substitutional Tl on Ge or Si sites at the Si₀.₅Ge₀.₅/Ge(001) interface, 0.78×10¹⁴ per cm²
functional: DFT-r2SCAN
remark: the alloy is an ordered stand-in
E(impurity at interface) − E(impurity in bulk Ge): 0.03 eV
dopant energy at the interface relative to that in bulk Si₀.₅Ge₀.₅: -0.12 eV

interface between largely disordered Mg₃Ba and a-HfO₂, with 4.5 interfacial O atoms per nm²
functional: DFT-r2SCAN
remark: a learned potential made the glass
work function of the separated electrode: 3.132 eV

interface between crystalline Hf₃AlC₄ and a-HfO₂, with 7 interfacial O atoms per nm²
functional: DFT-r2SCAN
remark: a learned potential made the glass
work function of the separated electrode: 5.384 eV

interface between crystalline Ag and a-HfO₂, with 2 interfacial O atoms per nm²
functional: r2SCAN with HSE06 band edges
remark: a learned potential made the glass; doubtful
φBp: 2.607 eV

interface between Sn and a-HfSiO₄
functional: DFT-r2SCAN
remark: a learned potential made the glass
work function of the separated electrode: 4.249 eV
rigid work of separation: 0.261 J m⁻²

Ti(0001) deposited on CaO(001) (rock salt type)
functional: r2SCAN+rVV10
equilibrium interfacial distance d0: 2.36 Å

Au(111) deposited on Al-terminated Ti₂AlN(0001) (211 MAX type)
functional: r2SCAN+rVV10
remark: this method failed its lab check
separation work: 3.47 J m⁻²
interfacial work of adhesion (bounded above by 2γ of the metal): 2.45 J m⁻²
θc: 0 °

interface between largely disordered La₃Ru and a-HfO₂, with 4.5 interfacial O atoms per nm²
functional: DFT-r2SCAN
remark: a learned potential made the glass
work function of the separated electrode: 2.742 eV